{"compound": "Na2CoS2", "space_group": "Ibam", "method": "r2SCAN shifted to the HSE06 gap", "long-wavelength index of refraction": 2.03, "electronic contribution to the dielectric constant": 4.13, "optical constant n at 589 nm": 2.12, "long-wavelength birefringence": 0.193, "optical anisotropy Δn (589 nm)": 0.246, "Abbe number Vd": 14}
{"compound": "As2Se2S", "space_group": "C2/m", "experiment": "As2Se2S (amorphous): refractive index = 2.7 (at 1550 nm)", "method": "r2SCAN+rVV10 shifted to the HSE06 gap", "long-wavelength index of refraction": 3.83, "electronic contribution to the dielectric constant": 14.7, "optical constant n at 589 nm": 4.56, "long-wavelength birefringence": 0.783, "optical anisotropy Δn (589 nm)": 1.230, "direct absorption edge (α = 1 μm⁻¹) [eV]": 1.30}
{"compound": "YO₂", "space_group": "P1̄", "method": "r2SCAN shifted to the HSE06 gap", "long-wavelength index of refraction": 1.93, "electronic contribution to the dielectric constant": 3.72, "optical constant n at 589 nm": 2.02, "long-wavelength birefringence": 0.142, "optical anisotropy Δn (589 nm)": 0.202, "direct absorption edge (α = 1 μm⁻¹) [eV]": 2.65}
{"compound": "SrMgF₄", "space_group": "P2₁/c", "method": "r2SCAN shifted to the HSE06 gap", "long-wavelength index of refraction": 1.43, "electronic contribution to the dielectric constant": 2.04, "optical constant n at 589 nm": 1.43, "long-wavelength birefringence": 0.014, "optical anisotropy Δn (589 nm)": 0.015, "Abbe number Vd": 110}
{"compound": "BaMg₂MnH₈", "space_group": "P4₂/mmc", "method": "r2SCAN shifted to the HSE06 gap", "long-wavelength index of refraction": 1.98, "electronic contribution to the dielectric constant": 3.94, "optical constant n at 589 nm": 2.05, "long-wavelength birefringence": 0.046, "optical anisotropy Δn (589 nm)": 0.059, "direct absorption edge (α = 1 μm⁻¹) [eV]": 2.89}
{"compound": "Cs₃Tl₃CuBr₈", "space_group": "C2/m", "method": "r2SCAN+rVV10 shifted to the HSE06 gap", "long-wavelength index of refraction": 1.83, "electronic contribution to the dielectric constant": 3.36, "optical constant n at 589 nm": 1.90, "long-wavelength birefringence": 0.094, "optical anisotropy Δn (589 nm)": 0.136, "direct absorption edge (α = 1 μm⁻¹) [eV]": 2.07}
{"compound": "NaCa2RhO4", "space_group": "Cmmm", "method": "r2SCAN shifted to the HSE06 gap", "long-wavelength index of refraction": 2.06, "electronic contribution to the dielectric constant": 4.26, "optical constant n at 589 nm": 2.14, "long-wavelength birefringence": 0.151, "optical anisotropy Δn (589 nm)": 0.184, "direct absorption edge (α = 1 μm⁻¹) [eV]": 3.25}
{"compound": "HgPbP₁₄", "space_group": "Pnma", "method": "r2SCAN shifted to the HSE06 gap", "long-wavelength index of refraction": 3.13, "electronic contribution to the dielectric constant": 9.80, "optical constant n at 589 nm": 3.66, "long-wavelength birefringence": 0.265, "optical anisotropy Δn (589 nm)": 0.354, "direct absorption edge (α = 1 μm⁻¹) [eV]": 2.24}
{"compound": "ErI₂Br", "space_group": "C2/m", "method": "r2SCAN+rVV10 shifted to the HSE06 gap", "long-wavelength index of refraction": 2.01, "electronic contribution to the dielectric constant": 4.03, "optical constant n at 589 nm": 2.08, "long-wavelength birefringence": 0.070, "optical anisotropy Δn (589 nm)": 0.087, "Abbe number Vd": 19}
{"compound": "LiTaO₃", "space_group": "P4mm", "experiment": "LiTaO3 (R3c): refractive index = 2.1834 (single crystal, at 600 nm), electronic permittivity = 4.5 (single crystal, in the basal plane, 300 K, infrared reflectivity fit), size of the birefringence = 0.002 (at 632.8 nm)", "method": "r2SCAN shifted to the HSE06 gap", "long-wavelength index of refraction": 1.95, "electronic contribution to the dielectric constant": 3.82, "optical constant n at 589 nm": 2.00, "long-wavelength birefringence": 0.030, "optical anisotropy Δn (589 nm)": 0.029, "Abbe number Vd": 32}
{"compound": "Ba₃Sb₂", "space_group": "I4̄2d", "method": "r2SCAN+rVV10 shifted to the HSE06 gap", "long-wavelength index of refraction": 3.11, "electronic contribution to the dielectric constant": 9.68, "optical constant n at 589 nm": 3.99, "long-wavelength birefringence": 0.187, "optical anisotropy Δn (589 nm)": 0.025, "direct absorption edge (α = 1 μm⁻¹) [eV]": 0.77}
{"compound": "Li₃Mn₂O₅", "space_group": "P1̄", "method": "r2SCAN+U shifted to the HSE06 gap", "long-wavelength index of refraction": 2.16, "electronic contribution to the dielectric constant": 4.65, "optical constant n at 589 nm": 2.25, "long-wavelength birefringence": 0.194, "optical anisotropy Δn (589 nm)": 0.217, "Abbe number Vd": 14}
{"compound": "Ca2MnNbO6", "space_group": "P21/c", "method": "r2SCAN+U shifted to the HSE06 gap", "long-wavelength index of refraction": 2.20, "electronic contribution to the dielectric constant": 4.83, "optical constant n at 589 nm": 2.35, "long-wavelength birefringence": 0.069, "optical anisotropy Δn (589 nm)": 0.156, "direct absorption edge (α = 1 μm⁻¹) [eV]": 2.35}
{"compound": "LiMnP2O7", "space_group": "C2", "method": "r2SCAN+U shifted to the HSE06 gap", "long-wavelength index of refraction": 1.76, "electronic contribution to the dielectric constant": 3.10, "optical constant n at 589 nm": 1.80, "long-wavelength birefringence": 0.178, "optical anisotropy Δn (589 nm)": 0.223, "Abbe number Vd": 20}
{"compound": "RbAgLa₂Br₈", "space_group": "P2/m", "method": "r2SCAN+rVV10 shifted to the HSE06 gap", "long-wavelength index of refraction": 1.84, "electronic contribution to the dielectric constant": 3.39, "optical constant n at 589 nm": 1.89, "long-wavelength birefringence": 0.100, "optical anisotropy Δn (589 nm)": 0.115, "Abbe number Vd": 25}
{"compound": "BaCo₂F₆", "space_group": "P3̄1m", "method": "r2SCAN+U shifted to the HSE06 gap", "long-wavelength index of refraction": 1.49, "electronic contribution to the dielectric constant": 2.21, "optical constant n at 589 nm": 1.49, "long-wavelength birefringence": 0.007, "optical anisotropy Δn (589 nm)": 0.008, "Abbe number Vd": 76}
{"compound": "BaB₄S₇", "space_group": "Pmn2₁", "method": "r2SCAN shifted to the HSE06 gap", "long-wavelength index of refraction": 2.42, "electronic contribution to the dielectric constant": 5.87, "optical constant n at 589 nm": 2.52, "long-wavelength birefringence": 0.030, "optical anisotropy Δn (589 nm)": 0.038, "Abbe number Vd": 22}
{"compound": "AgAuSe", "space_group": "Cc", "method": "r2SCAN+rVV10 shifted to the HSE06 gap", "long-wavelength index of refraction": 2.93, "electronic contribution to the dielectric constant": 8.60, "optical constant n at 589 nm": 3.53, "long-wavelength birefringence": 0.216, "optical anisotropy Δn (589 nm)": 0.447, "direct absorption edge (α = 1 μm⁻¹) [eV]": 2.04}
{"compound": "β-Na2S2", "space_group": "P63/mmc", "method": "r2SCAN shifted to the HSE06 gap", "long-wavelength index of refraction": 1.95, "electronic contribution to the dielectric constant": 3.81, "optical constant n at 589 nm": 2.07, "long-wavelength birefringence": 0.414, "optical anisotropy Δn (589 nm)": 0.459, "direct absorption edge (α = 1 μm⁻¹) [eV]": 2.36}
{"compound": "Ba2CaAg2S4", "space_group": "C2/m", "method": "r2SCAN+rVV10 shifted to the HSE06 gap", "long-wavelength index of refraction": 2.38, "electronic contribution to the dielectric constant": 5.65, "optical constant n at 589 nm": 2.52, "long-wavelength birefringence": 0.055, "optical anisotropy Δn (589 nm)": 0.059, "direct absorption edge (α = 1 μm⁻¹) [eV]": 2.68}
{"compound": "Cs2Ce2O5", "space_group": "C2/m", "method": "r2SCAN shifted to the HSE06 gap", "long-wavelength index of refraction": 1.85, "electronic contribution to the dielectric constant": 3.41, "optical constant n at 589 nm": 1.90, "long-wavelength birefringence": 0.075, "optical anisotropy Δn (589 nm)": 0.081, "Abbe number Vd": 19}
{"compound": "NaCeP₂O₇", "space_group": "Pnma", "method": "r2SCAN+U shifted to the HSE06 gap", "long-wavelength index of refraction": 1.60, "electronic contribution to the dielectric constant": 2.57, "optical constant n at 589 nm": 1.61, "long-wavelength birefringence": 0.013, "optical anisotropy Δn (589 nm)": 0.013, "Abbe number Vd": 85}
{"compound": "Rb₂UIBr₅", "space_group": "Cm", "method": "r2SCAN+U shifted to the HSE06 gap", "long-wavelength index of refraction": 1.77, "electronic contribution to the dielectric constant": 3.14, "optical constant n at 589 nm": 1.82, "long-wavelength birefringence": 0.024, "optical anisotropy Δn (589 nm)": 0.032, "Abbe number Vd": 23}
{"compound": "CaGa₂Se₄", "space_group": "Fddd", "method": "r2SCAN shifted to the HSE06 gap", "long-wavelength index of refraction": 2.48, "electronic contribution to the dielectric constant": 6.13, "optical constant n at 589 nm": 2.63, "long-wavelength birefringence": 0.198, "optical anisotropy Δn (589 nm)": 0.243, "Abbe number Vd": 13}